ordered CaSnAs₀.₅P₀.₅, (110)-oriented slab, about 12 Å thick, with Ba for the outermost Ca by BEEF-vdW -> work function 3.11 eV
ordered InGaS₁.₅Te₁.₅, substitutional phosphorus impurity at the sulfur site (site 1 of 3) in a sheet, 1 in 6 by r²SCAN (remark: doubtful) -> work function 5.86 eV
Rh₃Nb₂Mg [P4/mmm, No. 123], (110) surface plane, 4.1 Å film by r²SCAN -> work function 4.12 eV
CaLaNiCu [Amm2], (110) surface, 5.7 Å film by GGA-PBEsol -> work function 2.52 eV
rhombohedral Ni3Se2 [R32], (10-10) surface, 5.1 Å film by LDA -> work function 4.89 eV
RhMg₂Ca₈ [C2/m, No. 12], (001) surface plane, 6.7 Å film by r2SCAN-L -> work function 3.02 eV
LiSr2RuO6 [I4/m], (100) surface, 8.2 Å film by LDA (remark: doubtful: the cells may differ in a second way, such as a distortion that only some of them made, so their differences needn't come from the stated change) -> work function 5.80 eV
AuCaSr₂ [Pnma, No. 62], (010) surface plane, 5.2 Å film by r²SCAN -> work function 2.39 eV
La2Ni2Ga [P4/mbm], (100) surface, 7.2 Å film by r²SCAN -> work function 2.49 eV
ZnPt₅Rh₄ [P4/mmm, No. 123], (101) surface plane, 5.4 Å film by WC -> work function 5.01 eV
HfZr4Zn5 [P4/mmm], (110) surface, 9.3 Å film by GGA-PBEsol -> work function 4.17 eV
Ti2In5 [P4/mbm], (100) surface, 9.9 Å film by LDA -> work function 3.81 eV
Sc₄AsS₃ [I4/mmm, No. 139], (100) surface plane, 7.8 Å film by WC -> work function 2.95 eV
BiAu [Fddd, No. 70], (001) surface plane, 11.6 Å film by r2SCAN+SOC -> work function 4.52 eV
ScRhPtSn [I-4m2], (100) surface, 8.4 Å film by mBEEF -> work function 4.14 eV
NiIr₃ [P4/mmm, No. 123], (110) surface plane, 3.8 Å film by HSE06 -> work function 5.62 eV
Rh₂KP₂ [I4/mmm, No. 139], (100) surface plane, 7.8 Å film by MS-B86bl -> work function 4.15 eV
CoNi4Si10 [I4/m], (100) surface, 8.5 Å film by vdW-DF-C09 -> work function 4.69 eV
SnZnRh [F4̄3m, No. 216], (110) surface plane, 4.3 Å film by HISS -> work function 4.57 eV
Ti2Nb3N5 [C2/m], (001) surface, 19.4 Å film by WC -> work function 2.97 eV
Pd₃As₂ [Ibam, No. 72], (010) surface plane, 20.5 Å film by GGA-PBEsol -> work function 4.63 eV
Zn₃CaGe₂ [C2/m, No. 12], (100) surface plane, 14.4 Å film by vdW-DF2 -> work function 3.93 eV
Sc2Ni2Si [Immm], (100) surface, 7.8 Å film by GGA-PBEsol -> work function 4.03 eV
ZrTiSi [P4/nmm], (100) surface, 9.4 Å film by BEEF-vdW -> work function 3.97 eV